Computed values

PBEsol run on HNRa in I4mm finished: total magnetic moment per atom = 0.0 μB/atom
r2SCAN+rVV10, at 0 K, by one route run on Br5K2NbO in Imm2 finished: spontaneous polarization = 15.4 μC cm⁻²
r²SCAN run on Li7Mo2NiO10 in P-1 finished: mass per unit volume = 4.31 g/cm^3, energy above the lowest-energy combination of other phases = 52 meV per atom, cohesive energy = 4.89 eV atom⁻¹, Fermi-level density of states = 0.15 per eV per atom
r²SCAN run on CsCl-type sodium chloride finished: electronic contribution to the dielectric constant = 2.60 [experiment: NaCl (Fm-3m): electronic permittivity 2.25 (table mostly at 300 K)]